Relaxed structures from a DFT study of In on Si's site near the interface of amorphous SiO2 on amorphous InGaZnO4

They can include metastable forms and reference structures, such as a clean host or a free molecule. Learned potentials proposed many of the starting structures, and made any amorphous part.

A periodic cell (Ga20In21O150Si34Zn20, net moment 1 μB), relaxed in r2SCAN:
245
Lattice="11 0 0 0 11 0 0 0 26.3236" pbc="T T T"
O 4.583 2.226 0.088
O 6.418 4.233 0.12
O 7.072 1.605 0.248
Si 9.372 9.9 0.169
O 7.692 9.681 0.331
O 9.859 0.365 0.453
Zn 9.099 2.032 0.479
O 1.383 7.577 0.465
In 4.92 5.652 0.556
Zn 0.166 5.921 0.706
O 2.472 10.82 0.805
Ga 6.404 10.991 0.766
O 6.384 7.19 0.955
O 2.045 2.825 1.154
O 9.232 6.009 1.167
O 9.965 8.871 1.287
In 8.233 7.619 1.852
Ga 0.794 8.641 2.025
O 9.041 3.124 2.09
In 1.943 1.128 2.296
O 0.78 4.914 2.351
Zn 2.591 4.096 2.468
O 4.196 5.316 2.512
O 5.994 10.766 2.511
Zn 4.508 9.434 2.718
O 2.651 8.493 2.808
Ga 10.568 3.612 2.934
O 5.944 2.836 3.077
O 0.728 10.314 3.076
O 10.976 7.487 3.248
Zn 7.796 2.43 3.349
O 0.443 2.094 3.489
O 3.472 10.97 3.471
O 3.131 2.624 3.671
Ga 5.481 4.513 3.695
Zn 3.576 6.999 3.705
O 8 8.533 3.682
O 6.916 5.635 3.933
Zn 7.317 10.297 3.918
In 4.989 1.269 4.075
O 8.495 0.826 4.217
Zn 0.603 5.897 4.156
Ga 2.165 9.863 4.182
O 5.038 8.21 4.252
O 10.175 4.468 4.591
In 10.578 0.605 4.663
In 9.803 8.159 4.795
O 2.399 6.04 4.87
Zn 6.709 7.379 4.92
Ga 2.486 2.178 5.323
O 6.09 10.902 5.316
O 4.723 4.558 5.399
O 1.675 0.531 5.476
In 8.23 4.913 5.458
O 7.172 3.092 5.56
O 2.596 8.983 5.707
O 10.518 9.805 5.718
O 8.503 6.939 5.883
O 4.216 1.882 6.02
Zn 4.948 9.312 5.976
O 0.14 6.945 6.084
Ga 3.133 4.976 6.271
In 7.869 1.231 6.374
O 10.04 1.807 6.353
O 1.796 3.562 6.387
Zn 10.769 3.609 6.365
Ga 1.82 7.532 6.535
Ga 5.563 3.471 6.719
O 6.16 7.949 6.952
O 9.38 4.754 7.32
In 1.982 10.466 7.308
O 2.973 6.395 7.415
O 8.152 10.468 7.429
Ga 9.964 6.586 7.52
O 6.57 4.898 7.609
Zn 10.017 9.802 7.604
O 4.195 10.13 7.608
Ga 4.477 0.949 7.738
O 6.107 1.811 7.657
O 3.975 3.921 7.899
Ga 7.489 8.815 7.894
O 1.504 8.588 8.171
O 2.702 1.261 8.259
O 9.191 8.1 8.275
Zn 10.309 1.625 8.39
Ga 2.338 3.048 8.438
Zn 5.639 6.585 8.352
O 8.453 2.222 8.486
O 0.272 10.957 8.48
Ga 7.92 4.032 8.618
O 0.5 3.208 8.802
O 0.341 6.114 8.767
Ga 6.789 1.492 9.437
In 2.259 6.945 9.395
O 4.328 7.62 9.472
O 6.838 9.115 9.61
O 5.003 0.706 9.726
Ga 10.742 4.653 9.685
Zn 4.794 4.098 9.834
In 4.749 9.595 9.781
O 6.585 3.329 9.934
O 8.913 4.904 9.941
Zn 0.875 9.647 10.004
O 3.092 3.052 10.236
O 6.287 6.136 10.403
O 3.464 5.561 10.578
O 2.809 10.12 10.735
O 7.65 0.73 10.868
In 8.341 9.687 10.919
O 10.296 10.368 10.896
In 3.095 1.135 10.954
O 1.366 8.006 11.068
Ga 7.918 5.868 11.223
O 0.518 4.992 11.333
Ga 4.775 6.737 11.293
O 9.765 2.549 11.444
Zn 2.339 4.271 11.533
O 8.973 7.309 11.673
In 7.741 2.681 11.831
Ga 10.571 0.933 11.867
O 1.266 1.64 11.986
O 4.778 8.529 11.993
O 5.712 2.539 12.345
In 0.135 6.929 12.35
Zn 10.57 3.87 12.64
O 7.619 4.668 12.594
In 2.702 8.956 12.7
O 7.605 9.52 12.858
O 3.599 1.121 13.031
O 4.59 5.741 13.041
O 2.21 6.896 13.362
O 9.929 0.095 13.45
Si 5.101 1.55 13.51
O 2.471 4.195 13.462
Zn 8.532 7.922 13.544
Ga 5.779 9.216 13.489
O 5.939 0.16 13.64
O 10.305 5.532 13.695
O 10.426 8.427 13.7
O 1.388 10.198 13.728
Zn 7.915 0.237 13.836
In 5.955 4.231 13.89
Si 3.14 5.655 13.864
In 1.924 2.055 14.014
O 8.23 2.154 14.053
Si 10.862 9.921 14.144
O 10.878 2.719 14.156
O 6.638 7.729 14.329
O 4.101 9.236 14.46
O 5.067 2.542 14.76
Si 9.493 2.602 15.003
Si 9.806 5.513 15.232
O 3.478 5.696 15.445
O 8.674 6.694 15.39
O 6.399 5.299 15.525
O 9.147 4.082 15.58
Si 7.018 6.744 15.575
O 10.457 10.072 15.723
O 2.054 2.026 16.01
Si 4.085 9.698 16.03
O 9.768 1.604 16.242
O 0.047 5.797 16.217
O 5.44 10.555 16.246
O 7.956 10.808 16.348
O 2.801 10.557 16.456
Si 9.559 0.053 16.635
O 4.457 3.756 16.974
Si 3.662 5.134 16.957
O 6.663 7.457 16.976
O 4.202 8.444 17.026
Si 6.577 0.196 17.169
Si 2.5 1.008 17.151
O 6.353 1.79 17.317
O 2.176 4.94 17.574
Si 0.666 5.489 17.668
Si 5.274 7.525 17.809
Si 5.021 2.559 17.871
O 4.511 6.117 17.93
O 3.833 1.463 17.981
O 9.914 10.799 18.177
O 1.345 0.816 18.276
O 10.753 4.43 18.47
O 0.663 6.884 18.483
O 6.615 10.549 18.651
Si 10.972 0.639 19.086
O 5.748 8.122 19.241
O 5.461 3.191 19.307
O 10.249 2.042 19.408
O 2.662 8.215 19.577
Si 10.519 3.567 19.808
Si 5.953 9.64 19.805
Si 1.341 7.316 19.865
O 4.44 10.119 20.186
O 3.255 3.823 20.538
O 0.213 10.879 20.477
Si 4.856 3.898 20.614
O 9.267 4.162 20.652
O 0.317 8.245 20.7
O 0.784 3.605 20.808
O 5.217 5.475 20.787
O 1.768 6.038 20.763
Si 3.421 9.013 20.774
O 6.827 9.685 21.151
Si 2.006 4.522 21.265
Si 0.68 9.662 21.41
O 4.216 7.898 21.633
O 2.283 9.733 21.669
O 5.343 3.1 21.924
Si 5.133 6.615 21.931
Si 8.943 3.925 22.217
O 6.641 7.087 22.2
O 7.914 2.693 22.347
O 6.189 0.716 22.665
Si 6.839 10.233 22.689
Si 6.419 2.292 22.794
O 10.932 9.714 22.823
O 2.288 4.584 22.882
O 8.291 5.236 22.905
O 10.292 3.681 23.048
O 9.054 7.824 22.961
O 8.409 10.394 23.093
Si 7.863 6.762 23.173
O 4.525 5.971 23.305
Si 9.529 9.298 23.471
O 6.101 9.302 23.761
Si 3.108 5.504 23.947
O 6.176 2.758 24.322
O 2.192 6.782 24.367
Si 10.562 3.694 24.652
O 3.47 0.855 24.829
O 7.408 6.735 24.754
O 0.724 2.66 24.94
O 9.741 9.248 25.063
O 2.727 9.29 25.085
O 9.083 3.264 25.327
O 3.48 4.657 25.306
O 10.667 5.201 25.281
In 6.057 8.338 25.534
In 2.638 2.693 25.552
Si 2.529 7.769 25.614
Si 6.052 2.713 25.911
In 8.357 5.168 25.863
Si 3.387 10.561 25.862
O 4.058 7.368 26.09
O 4.944 10.129 26.306

A periodic cell (Ga20In21O150Si34Zn20, charge -1), relaxed in r2SCAN:
245
Lattice="11 0 0 0 11 0 0 0 26.3236" pbc="T T T"
O 6.923 1.655 0.242
Si 9.349 9.943 0.203
O 7.669 9.698 0.33
O 4.642 3.147 0.442
O 1.448 7.511 0.427
O 4.832 9.983 0.36
Zn 9.026 2.086 0.512
In 4.957 5.463 0.52
O 9.756 0.403 0.617
Zn 0.281 5.869 0.685
Ga 6.395 0.001 0.793
O 2.187 10.506 0.861
O 6.367 7.171 1.027
O 1.924 2.691 1.143
O 9.354 6.016 1.101
O 9.996 8.865 1.238
In 8.27 7.556 1.821
Ga 0.875 8.674 1.935
O 9.107 3.111 2.159
In 1.885 1.016 2.275
O 0.891 4.871 2.341
Zn 2.697 3.966 2.358
O 4.23 5.295 2.53
Zn 4.581 9.412 2.559
O 6.102 10.855 2.569
O 2.694 8.449 2.783
Ga 10.668 3.584 2.943
O 6.04 2.832 3.152
O 0.057 7.491 3.187
O 0.737 10.266 3.16
Zn 7.872 2.399 3.411
O 3.517 10.929 3.38
O 0.533 2.088 3.583
O 3.221 2.581 3.642
Zn 3.667 6.968 3.638
O 8.076 8.518 3.65
Ga 5.53 4.508 3.692
O 6.969 5.636 3.93
Zn 7.38 10.276 3.939
In 5.024 1.236 4.048
Zn 0.715 5.912 4.086
Ga 2.261 9.792 4.138
O 5.101 8.235 4.186
O 8.565 0.8 4.283
O 10.267 4.488 4.583
In 10.648 0.577 4.718
In 9.895 8.157 4.74
O 2.47 6.105 4.905
Zn 6.766 7.395 4.875
Ga 2.522 2.175 5.277
O 6.141 10.893 5.338
O 4.78 4.561 5.405
In 8.315 4.924 5.417
O 1.751 0.515 5.486
O 7.262 3.111 5.62
O 2.684 8.982 5.703
O 10.525 9.783 5.766
O 8.579 6.949 5.864
Zn 4.982 9.311 5.935
O 4.256 1.877 6.01
O 0.203 6.954 6.067
Zn 10.825 3.616 6.348
Ga 3.189 4.969 6.265
In 7.92 1.219 6.393
O 10.104 1.812 6.383
O 1.855 3.559 6.371
Ga 1.906 7.503 6.488
Ga 5.624 3.471 6.713
O 6.196 7.946 6.921
O 9.421 4.759 7.317
In 2.029 10.457 7.298
O 3.046 6.382 7.429
Ga 9.999 6.605 7.476
O 8.178 10.488 7.517
O 6.585 4.907 7.643
Zn 10.047 9.79 7.642
O 4.246 10.128 7.604
Ga 4.517 0.95 7.709
O 6.149 1.81 7.663
O 4.023 3.909 7.902
Ga 7.513 8.808 7.882
O 1.556 8.581 8.149
O 2.751 1.251 8.288
Zn 5.623 6.587 8.311
O 9.21 8.088 8.286
Zn 10.362 1.63 8.394
Ga 2.388 3.044 8.429
O 8.499 2.222 8.506
O 0.322 10.954 8.489
Ga 7.959 4.033 8.603
O 0.552 3.218 8.803
O 0.367 6.131 8.753
Ga 6.836 1.476 9.434
In 2.281 6.952 9.379
O 4.356 7.623 9.474
O 6.852 9.073 9.606
O 5.048 0.699 9.733
Ga 10.769 4.668 9.658
Zn 4.842 4.114 9.821
In 4.775 9.599 9.757
O 6.625 3.314 9.94
O 8.939 4.898 9.947
Zn 0.915 9.649 9.99
O 3.135 3.064 10.241
O 6.283 6.101 10.42
O 3.471 5.578 10.58
O 2.838 10.118 10.736
O 7.681 0.715 10.887
In 3.133 1.136 10.922
In 8.364 9.655 10.888
O 10.316 10.343 10.886
O 1.383 8.01 11.065
Ga 7.927 5.865 11.212
O 0.535 4.996 11.32
Ga 4.784 6.742 11.292
O 9.785 2.54 11.434
Zn 2.36 4.28 11.522
O 8.976 7.312 11.659
Ga 10.587 0.919 11.836
In 7.759 2.701 11.806
O 1.286 1.616 11.961
O 4.781 8.522 12.011
In 0.143 6.93 12.333
O 5.738 2.543 12.357
Zn 10.59 3.866 12.618
O 7.634 4.676 12.599
In 2.709 8.959 12.695
O 7.599 9.507 12.827
O 3.619 1.126 13.016
O 4.587 5.743 13.059
O 9.943 0.091 13.428
O 2.208 6.9 13.37
Si 5.114 1.555 13.516
O 2.467 4.199 13.457
Zn 8.528 7.919 13.533
Ga 5.781 9.222 13.493
O 5.95 0.162 13.653
Zn 7.928 0.25 13.715
O 10.289 5.529 13.665
O 10.422 8.421 13.689
O 1.391 10.185 13.743
In 5.962 4.235 13.882
Si 3.135 5.657 13.874
In 1.934 2.053 13.98
O 8.24 2.146 14.026
O 10.888 2.717 14.141
Si 10.858 9.914 14.138
O 6.644 7.749 14.349
O 4.107 9.259 14.473
O 5.07 2.549 14.766
Si 9.499 2.588 14.979
Si 9.795 5.501 15.203
O 8.668 6.682 15.386
O 6.385 5.306 15.525
O 3.449 5.698 15.462
O 9.143 4.068 15.556
Si 7.014 6.747 15.584
O 10.422 10.057 15.71
O 2.096 2.049 15.972
Si 4.087 9.72 16.043
O 9.769 1.59 16.218
O 0.046 5.784 16.172
O 5.433 10.582 16.284
O 7.944 10.805 16.424
O 2.794 10.569 16.468
Si 9.549 0.046 16.639
O 4.422 3.78 17.011
Si 3.627 5.161 16.984
O 6.664 7.448 16.994
O 4.207 8.459 17.032
Si 2.508 1.039 17.131
Si 6.567 0.221 17.215
O 6.349 1.821 17.334
O 2.135 5 17.608
Si 0.619 5.55 17.654
Si 5.274 7.544 17.825
Si 5.012 2.581 17.889
O 4.493 6.143 17.947
O 3.833 1.473 17.981
O 1.333 0.906 18.237
O 9.95 10.803 18.174
O 0.59 6.993 18.388
O 10.668 4.54 18.483
O 6.58 10.602 18.713
Si 10.97 0.714 19.055
O 5.752 8.158 19.249
O 10.185 2.099 19.316
O 5.446 3.188 19.337
O 2.606 8.233 19.558
Si 10.446 3.61 19.784
Si 1.23 7.408 19.798
Si 5.91 9.672 19.849
O 4.379 10.12 20.183
O 3.221 4.021 20.405
O 0.262 0.018 20.468
Si 4.814 3.946 20.605
O 0.228 8.382 20.61
O 0.754 3.602 20.724
O 9.196 4.148 20.673
O 1.553 6.095 20.68
O 5.316 5.484 20.78
Si 3.375 9 20.77
Si 1.925 4.598 21.158
O 6.727 9.719 21.231
Si 0.647 9.755 21.381
O 4.193 7.873 21.593
O 2.244 9.713 21.675
O 5.147 3.114 21.945
Si 5.135 6.612 21.929
Si 8.895 3.976 22.257
O 6.619 7.124 22.263
O 7.715 2.9 22.466
O 6.112 0.794 22.687
O 2.194 4.652 22.754
O 10.878 9.851 22.776
Si 6.762 10.314 22.763
Si 6.239 2.378 22.873
O 9.029 7.98 22.933
O 10.253 3.598 23.014
O 8.436 5.376 22.951
O 8.344 10.523 23.102
O 4.48 5.922 23.244
Si 7.889 6.878 23.198
Si 9.491 9.45 23.465
Si 3.022 5.509 23.854
O 6.073 9.404 23.89
O 2.179 6.842 24.254
O 5.885 2.768 24.398
Si 10.667 3.597 24.6
O 0.889 2.626 24.785
O 7.497 6.857 24.783
O 9.744 9.427 25.047
O 2.843 9.22 25.094
O 3.303 4.674 25.203
O 10.782 5.128 25.222
O 3.595 0.832 25.252
O 9.207 3.2 25.317
In 2.759 2.669 25.602
Si 2.588 7.697 25.57
In 6.021 8.304 25.613
In 8.578 5.22 25.715
Si 6.037 2.919 25.997
O 4.104 7.209 26.027
Si 3.306 10.477 26.017
O 6.739 4.382 26.29

A periodic cell (Ga20In21O150Si34Zn20, charge -1), relaxed in r2SCAN:
245
Lattice="11 0 0 0 11 0 0 0 26.3236" pbc="T T T"
O 6.668 4.364 0.141
Zn 10.004 2.148 0.248
Si 9.326 9.934 0.195
O 6.717 1.654 0.319
O 7.652 9.654 0.333
O 4.483 3.268 0.426
O 1.466 7.496 0.43
O 4.798 9.968 0.357
O 9.646 0.402 0.633
In 4.988 5.536 0.657
Zn 0.265 5.896 0.702
Ga 6.374 10.971 0.789
O 2.142 10.421 0.9
O 6.346 7.221 1.067
O 1.777 2.608 1.199
O 9.348 6.031 1.183
O 10.01 8.878 1.228
In 8.274 7.615 1.83
O 9.464 3.042 1.93
Ga 0.942 8.712 1.919
Zn 2.778 3.915 2.31
O 1.013 4.899 2.324
In 1.997 0.96 2.35
O 4.277 5.273 2.618
Zn 4.638 9.367 2.633
O 6.128 10.79 2.577
O 2.748 8.433 2.816
Zn 8.009 2.29 2.873
Ga 10.851 3.568 2.959
O 6.191 2.8 3.15
O 0.115 7.518 3.171
O 0.778 10.277 3.183
O 3.579 10.893 3.438
O 3.337 2.537 3.586
O 0.718 2.127 3.744
Ga 5.611 4.449 3.737
Zn 3.705 6.952 3.713
O 8.097 8.52 3.671
O 7.017 5.62 3.917
Zn 7.485 10.31 3.914
O 8.615 0.892 4.136
In 5.12 1.229 4.071
Zn 0.775 5.937 4.062
O 5.146 8.21 4.247
Ga 2.288 9.77 4.187
O 10.341 4.482 4.554
In 10.659 0.585 4.713
In 9.925 8.131 4.728
O 2.493 6.085 4.943
Zn 6.814 7.364 4.913
Ga 2.511 2.136 5.202
O 6.257 10.901 5.346
O 4.807 4.529 5.422
In 8.387 4.871 5.359
O 1.767 0.454 5.493
O 7.25 3.164 5.729
O 2.7 8.938 5.736
O 10.432 9.802 5.738
O 8.615 6.9 5.841
O 4.234 1.81 5.978
Zn 5.051 9.309 5.959
O 0.217 6.963 6.071
In 7.912 1.242 6.335
O 1.882 3.511 6.347
Ga 3.208 4.927 6.284
O 10.084 1.813 6.365
Zn 10.861 3.604 6.363
Ga 1.921 7.468 6.522
Ga 5.666 3.514 6.78
O 6.242 7.948 6.941
O 9.439 4.747 7.31
In 2.065 10.435 7.316
O 3.027 6.326 7.465
Ga 9.993 6.601 7.464
Zn 10.045 9.816 7.629
O 4.287 10.122 7.599
O 8.176 10.547 7.556
Ga 4.524 0.952 7.69
O 6.144 1.81 7.672
O 6.572 4.94 7.739
O 4.03 3.872 7.902
Ga 7.532 8.852 7.89
O 1.581 8.571 8.178
O 2.769 1.223 8.313
O 9.221 8.106 8.258
Zn 10.35 1.617 8.383
Ga 2.392 3.013 8.422
Zn 5.685 6.621 8.389
O 8.507 2.227 8.521
O 0.336 10.955 8.471
Ga 7.974 4.032 8.61
O 0.555 3.217 8.767
O 0.357 6.142 8.757
Ga 6.858 1.454 9.428
In 2.29 6.928 9.402
O 4.359 7.622 9.495
Ga 10.777 4.663 9.645
O 6.86 9.056 9.614
O 5.064 0.684 9.75
Zn 4.85 4.097 9.825
In 4.784 9.596 9.77
O 6.631 3.295 9.954
O 8.95 4.895 9.956
Zn 0.926 9.627 9.978
O 3.133 3.053 10.238
O 6.296 6.119 10.456
O 3.494 5.559 10.595
O 2.84 10.105 10.744
O 7.695 0.695 10.9
In 3.147 1.124 10.92
In 8.378 9.625 10.894
O 10.326 10.323 10.864
O 1.392 7.994 11.078
Ga 7.939 5.855 11.229
O 0.551 4.978 11.308
Ga 4.787 6.731 11.325
O 9.788 2.526 11.421
Zn 2.375 4.261 11.531
O 8.983 7.31 11.661
Ga 10.589 0.902 11.811
In 7.758 2.697 11.798
O 1.288 1.6 11.954
O 4.774 8.508 12.036
In 0.145 6.909 12.329
O 5.739 2.529 12.374
Zn 10.607 3.837 12.602
O 7.628 4.665 12.609
In 2.703 8.948 12.706
O 7.588 9.48 12.824
O 3.618 1.113 13.022
O 4.583 5.73 13.084
O 9.94 0.072 13.399
O 2.2 6.882 13.382
Si 5.112 1.54 13.53
O 2.463 4.181 13.467
Zn 8.526 7.905 13.544
Ga 5.773 9.208 13.514
Zn 7.921 0.241 13.65
O 10.258 5.502 13.632
O 5.944 0.143 13.661
O 10.423 8.401 13.678
O 1.383 10.177 13.755
In 5.961 4.216 13.895
Si 3.125 5.64 13.89
In 1.925 2.021 13.979
O 8.236 2.124 14.008
O 10.884 2.696 14.138
Si 10.845 9.898 14.125
O 6.647 7.75 14.384
O 4.096 9.242 14.493
O 5.069 2.53 14.782
Si 9.491 2.56 14.966
Si 9.782 5.468 15.174
O 8.666 6.655 15.388
O 9.129 4.04 15.541
O 6.374 5.294 15.537
O 3.43 5.683 15.481
Si 7.013 6.73 15.605
O 10.372 10.028 15.687
O 2.083 2.013 15.973
O 0.062 5.74 16.11
Si 4.074 9.702 16.062
O 9.747 1.556 16.205
O 5.4 10.593 16.3
O 2.768 10.531 16.495
O 7.909 10.787 16.461
Si 9.514 0.015 16.63
O 4.392 3.764 17.035
Si 3.607 5.15 17.003
O 6.672 7.414 17.027
Si 2.487 1.01 17.139
O 4.223 8.445 17.052
Si 6.534 0.214 17.243
O 6.325 1.814 17.373
O 2.11 4.999 17.627
Si 0.587 5.536 17.612
Si 4.979 2.564 17.916
Si 5.277 7.521 17.85
O 3.806 1.451 17.995
O 4.481 6.127 17.966
O 1.311 0.888 18.246
O 9.944 10.749 18.155
O 0.52 6.994 18.319
O 10.608 4.531 18.419
O 6.526 10.589 18.742
Si 10.931 0.692 19.031
O 10.115 2.069 19.233
O 5.739 8.135 19.282
O 5.389 3.165 19.373
O 2.538 8.207 19.529
Si 10.38 3.578 19.702
Si 1.144 7.403 19.737
Si 5.858 9.656 19.875
O 4.314 10.074 20.187
O 3.18 4.053 20.441
O 0.2 0.03 20.468
O 0.145 8.386 20.542
O 0.703 3.551 20.621
Si 4.772 3.938 20.637
O 9.136 4.096 20.608
O 1.431 6.074 20.606
O 5.315 5.464 20.803
Si 3.3 8.954 20.756
Si 1.82 4.589 21.098
Si 0.573 9.738 21.346
O 6.648 9.743 21.274
O 4.087 7.815 21.59
O 2.166 9.677 21.651
O 5.089 3.106 21.982
Si 5.027 6.561 21.964
Si 8.834 3.983 22.195
O 6.461 7.125 22.406
O 7.667 2.907 22.47
O 1.958 4.647 22.708
O 10.806 9.813 22.742
O 6.06 0.823 22.781
O 8.374 5.403 22.815
Si 6.709 10.342 22.802
Si 6.192 2.413 22.932
O 10.221 3.642 22.952
O 8.91 7.989 22.959
O 8.298 10.545 23.114
O 4.3 5.801 23.2
Si 7.809 6.848 23.223
Si 9.424 9.448 23.459
Si 2.823 5.46 23.811
O 6.033 9.434 23.936
O 2.099 6.863 24.215
O 5.848 2.862 24.447
Si 10.498 3.7 24.552
O 7.461 6.778 24.822
O 9.727 9.443 25.035
O 0.522 2.57 25.067
O 2.95 4.599 25.145
O 2.839 9.191 25.097
O 9.045 3.267 25.24
O 10.695 5.186 25.215
O 3.454 0.832 25.32
Si 2.571 7.66 25.542
In 2.579 2.647 25.632
In 5.995 8.291 25.612
In 8.485 5.191 25.873
O 4.093 7.128 25.959
Si 3.268 10.435 26.049
Si 5.924 2.936 26.066

A periodic cell (Ga20In21O150Si34Zn20, charge +1), relaxed in r2SCAN:
245
Lattice="11 0 0 0 11 0 0 0 26.3236" pbc="T T T"
O 6.747 4.384 0.023
O 7.072 1.679 0.139
O 7.729 9.689 0.19
Si 9.398 9.829 0.172
O 4.692 2.951 0.294
Zn 9.14 1.988 0.502
In 4.983 5.46 0.517
O 1.445 7.543 0.451
O 9.856 0.282 0.589
Zn 0.366 5.798 0.604
Ga 6.513 0.036 0.659
O 2.03 2.504 1.077
O 9.455 5.843 1.116
O 6.508 7.04 1.172
O 9.913 8.726 1.254
O 9.068 3.034 2.145
In 8.4 7.24 2.12
Ga 0.629 8.43 2.059
Zn 2.676 3.868 2.343
O 0.92 4.804 2.311
In 1.854 0.999 2.363
O 6.229 10.874 2.432
O 4.221 5.176 2.48
Ga 10.601 3.594 2.919
O 2.291 8.177 2.935
O 0.75 10.253 2.987
O 6.021 2.811 3.126
Zn 5.059 9.435 3.109
O 3.506 10.736 3.088
O 10.628 7.302 3.233
O 0.444 2.068 3.516
Zn 7.855 2.385 3.452
Zn 3.535 6.822 3.521
O 3.149 2.436 3.619
Ga 5.589 4.515 3.657
O 7.998 8.49 3.767
In 4.953 1.196 3.893
O 7.077 5.605 3.881
Ga 2.254 9.691 4.046
Zn 7.443 10.307 4.001
Zn 0.636 5.879 4.122
O 5.009 7.894 4.192
O 8.556 0.801 4.39
O 10.241 4.447 4.584
In 10.677 0.572 4.718
O 2.402 6.019 4.899
In 9.792 8.171 4.917
Zn 6.727 7.314 4.964
O 5.737 10.518 4.956
O 1.845 0.462 5.353
Ga 2.613 2.134 5.362
O 4.822 4.555 5.359
In 8.318 4.9 5.491
O 7.3 3.064 5.581
O 2.733 8.946 5.661
O 10.767 9.752 5.721
O 4.391 1.864 5.943
O 8.522 6.913 5.984
Zn 4.815 9.112 6.022
O 0.177 6.931 6.087
Ga 3.237 4.968 6.249
O 10.249 1.799 6.414
O 1.908 3.544 6.357
Zn 10.893 3.634 6.361
In 8.12 1.329 6.522
Ga 1.901 7.474 6.464
Ga 5.649 3.416 6.668
O 6.16 7.89 6.939
O 8.243 10.315 7.046
In 2.028 10.425 7.233
O 9.478 4.724 7.333
O 3.076 6.38 7.404
O 6.223 1.7 7.645
O 6.652 4.853 7.573
Ga 10.023 6.581 7.552
Zn 10.097 9.762 7.596
O 4.227 10.104 7.643
Ga 4.543 0.915 7.69
Ga 7.524 8.798 7.813
O 4.081 3.885 7.864
O 2.748 1.282 8.071
O 1.553 8.556 8.088
O 9.228 8.109 8.296
Ga 2.426 3.046 8.415
Zn 5.658 6.551 8.35
Zn 10.464 1.637 8.472
O 8.565 2.197 8.518
O 0.348 10.927 8.459
Ga 7.989 4.016 8.616
O 0.595 3.232 8.809
O 0.398 6.114 8.775
In 2.301 6.972 9.367
Ga 6.772 1.476 9.486
O 4.363 7.643 9.477
O 6.889 9.274 9.491
O 4.989 0.742 9.724
Ga 10.793 4.656 9.696
Zn 4.841 4.104 9.82
In 4.774 9.617 9.789
O 6.635 3.327 9.903
O 8.957 4.927 9.929
Zn 0.927 9.688 10.011
O 3.14 3.045 10.208
O 6.315 6.166 10.366
O 3.512 5.561 10.541
O 2.834 10.158 10.752
O 10.319 10.43 10.844
O 7.675 0.746 10.9
In 8.391 9.667 10.881
In 3.153 1.162 11.012
O 1.388 8.036 11.036
Ga 7.948 5.911 11.19
O 0.557 5.019 11.34
Ga 4.796 6.76 11.28
O 9.797 2.597 11.412
Zn 2.379 4.288 11.502
O 8.98 7.373 11.623
Ga 10.596 0.976 11.848
In 7.767 2.735 11.821
O 1.295 1.679 11.979
O 4.799 8.561 11.984
O 5.723 2.575 12.319
In 0.158 6.968 12.335
Zn 10.586 3.913 12.639
O 7.619 4.725 12.565
In 2.715 8.995 12.712
O 7.6 9.533 12.795
O 4.602 5.793 13.031
O 3.625 1.177 13.073
O 2.216 6.939 13.339
O 9.94 0.127 13.409
O 2.491 4.24 13.434
Si 5.141 1.606 13.519
Zn 8.53 7.954 13.531
Ga 5.785 9.265 13.485
O 5.964 0.203 13.629
Zn 7.935 0.281 13.669
O 10.254 5.585 13.653
O 10.418 8.461 13.671
O 1.38 10.22 13.739
In 5.984 4.299 13.894
Si 3.148 5.701 13.851
In 1.928 2.124 14.003
O 8.236 2.182 13.996
O 10.873 2.753 14.148
Si 10.847 9.952 14.139
O 6.654 7.808 14.345
O 4.104 9.315 14.453
O 5.148 2.602 14.763
Si 9.476 2.626 14.979
Si 9.774 5.543 15.201
O 3.459 5.754 15.434
O 8.665 6.739 15.404
O 9.105 4.111 15.53
O 6.377 5.383 15.531
Si 7.011 6.821 15.599
O 10.379 10.098 15.7
O 2.138 2.175 15.977
Si 4.068 9.796 16.024
O 9.725 1.623 16.215
O 0.043 5.786 16.156
O 5.419 10.651 16.263
O 2.785 10.671 16.432
O 7.922 10.822 16.518
Si 9.526 0.081 16.661
O 4.436 3.838 16.973
Si 3.634 5.214 16.957
O 6.636 7.542 16.992
O 4.163 8.534 17.016
Si 2.521 1.136 17.12
Si 6.526 0.28 17.238
O 6.354 1.885 17.343
O 2.15 5.054 17.587
Si 0.621 5.552 17.637
Si 5.232 7.614 17.803
Si 5.018 2.657 17.879
O 4.486 6.199 17.926
O 3.843 1.545 17.987
O 1.326 1.028 18.199
O 9.981 10.85 18.183
O 0.518 6.974 18.402
O 10.728 4.487 18.456
O 6.416 10.69 18.751
Si 0.002 0.765 19.053
O 5.654 8.22 19.248
O 5.43 3.3 19.317
O 10.192 2.115 19.411
O 2.495 8.228 19.6
Si 10.514 3.634 19.804
Si 1.103 7.418 19.822
Si 5.744 9.728 19.847
O 4.217 10.124 20.264
O 0.389 0.038 20.425
O 3.276 4.242 20.495
Si 4.864 4.043 20.616
O 0.074 8.411 20.578
O 0.829 3.619 20.749
O 9.284 4.265 20.671
O 1.413 6.149 20.774
Si 3.248 8.959 20.835
O 5.474 5.538 20.855
Si 1.92 4.687 21.23
O 6.573 9.758 21.24
Si 0.524 9.758 21.37
O 4.138 7.844 21.612
O 2.091 9.564 21.803
O 5.202 3.129 21.908
Si 5.16 6.658 21.979
Si 8.918 3.977 22.215
O 7.814 2.808 22.299
O 6.597 7.284 22.397
O 10.55 9.981 22.631
O 6.168 0.833 22.771
Si 6.331 2.426 22.805
O 2.194 4.75 22.841
Si 6.503 10.273 22.766
O 10.267 3.639 23.006
O 8.266 5.271 22.988
O 9.153 7.775 22.957
Si 7.887 6.822 23.226
O 4.533 5.937 23.296
O 7.951 10.029 23.445
Si 9.401 9.29 23.499
O 3.39 0.263 23.603
O 5.386 9.558 23.8
Si 3.064 5.596 23.916
O 6.103 2.927 24.318
O 2.299 6.96 24.342
Si 10.731 3.614 24.568
O 0.977 2.657 24.734
O 7.517 6.873 24.827
Si 4.15 10.288 24.761
O 3.908 0.984 24.869
O 9.874 9.308 25.035
O 10.841 5.152 25.159
O 3.347 4.763 25.292
O 2.908 9.341 25.267
O 9.319 3.18 25.351
In 2.829 2.716 25.532
In 8.605 5.171 25.731
Si 2.663 7.796 25.689
In 6.196 8.244 25.841
Si 6.138 2.913 25.924
O 4.176 7.299 26.18
O 5.125 10.124 26.168
